First-principles data

When ReSTe (space group #2) is calculated with r2SCAN+D3(BJ), the orientationally averaged effective hole mass (harmonic average) is 0.686 mₑ.
When a (110) surface slab of intermetallic NbMo (thickness of about 9 Å, with substitution of the outermost Nb by W) is calculated with HSE (remark: doubtful), the density of states within about 0.2 eV of the Fermi energy is 0.494 states/eV per atom.
We ran GGA-PBEsol on intermetallic Ti3Cu2Al4 (space group #12) (remark: without LO-TO splitting) and found that its highest optical phonon frequency at Γ is 422 cm^-1.
When Mo3VS4Te4 (space group #6) is calculated with WC, the density of states within about 0.4 eV of the Fermi energy is 0.367 states/eV per atom.
We ran HSE on CaPtNiGe2 (calcium platinum nickel germanide) (space group #22) and found that its density of states within about 0.4 eV of the Fermi energy is 0.446 states/eV per atom.
We ran TASK on a sheet of RhPoAt (space group C2/m) (1 layer) and found that its E_vac − E_VBM is 4.7 eV.
We ran HSE on La2ReO5 (lanthanum rhenium oxide) (space group #87) and found that its theoretical smallest valence-to-conduction band gap at the same k-point is 2.072 eV.
When the (1 0 0) surface plane of intermetallic Sr2Ir2Sn (space group #15) (9.9-Å-thick slab) is calculated with r²SCAN, the vacuum work function is 3.0 eV.
When MoSi3C4 (space group Pmm2) is calculated with r2SCAN+SOC, the density of states within about 0.4 eV of the Fermi energy is 0.268 states/eV per atom.
When the (1 0 0) surface plane of SrGeV2O8 (space group #12) (12.6-Å-thick slab) is calculated with MGGAC, the E_vac − E_VBM is 6.8 eV.
When CaTiF6 (calcium titanium fluoride) (space group #148) is calculated with r2SCAN50, the theoretical maximum gap around the Fermi energy is 11.24 eV and the theoretical energy gap between occupied and unoccupied states is 11.24 eV.
We ran r²SCAN on a zinc atom occupying a cobalt lattice site in B2 CoAl (1/16 substitution) and found that its density of states within about 0.4 eV of the Fermi energy is 0.469 states/eV per atom.